DFT results

Crystal	Space group	Case	Method	Remark	Surface energy [J/m²]
PdPtSi₂(010) surface	P2₁/m	3.6 Å slab	rev-vdW-DF2	doubtful: it includes the strain energy of another functional's geometry	1.4
C₇Si(112̄0) surface	P3m1	5.3 Å slab	PBE	doubtful: it includes the strain energy of another functional's geometry	0.6
Al₃P₂As(010) surface	Imm2	5.9 Å slab	PBE	doubtful: it includes the strain energy of another functional's geometry	1.0
ordered CdS₀.₅Se₀.₅(112̄0) surface	P3m1	4.3 Å slab	PBE+D3(BJ)	doubtful: it includes the strain energy of another functional's geometry	0.4
InS(010) surface	Pnnm	10.7 Å slab	PBE	-	0.7
OsRuAs4	P2/m	(110) surface, 10.6 Å film	PBE	-	1.3
ZnMnS₂(112̄0) surface	P3m1	3.8 Å slab	SevenNet-l3i5 (machine-learned potential)	not the ground state	0.3
A-Ce₂O₃(0001) surface	-	17.8 Å slab	PBEsol	-	0.8
zinc-blende AlP(110) surface	F4̄3m	5.8 Å slab	LDA	-	1.1
AlZn(112̄0) surface	R3̄m	8.6 Å slab	PBE	-	0.8
CuSe(110) surface	F4̄3m	7.6 Å slab	r2SCAN	-	0.5
CaGeSi(112̄0) surface	R3m	3.9 Å slab	PBE+D3(BJ)	doubtful: it includes the strain energy of another functional's geometry	1.0
Bi₃Ba₂(010) surface	Immm	11.7 Å slab	PET-OMat-S (machine-learned potential)	-	0.3
Zn₂CdSSe₂(112̄0) surface	P3m1	10.1 Å slab	Stillinger-Weber (force field)	-	0.9
Zr₂HfN₃(001) surface	I4/mmm	13.8 Å slab	MACE-MPA-0 (machine-learned potential)	-	1.4
AlN(101̄0) surface	-	13.5 Å slab	PBE	-	2.2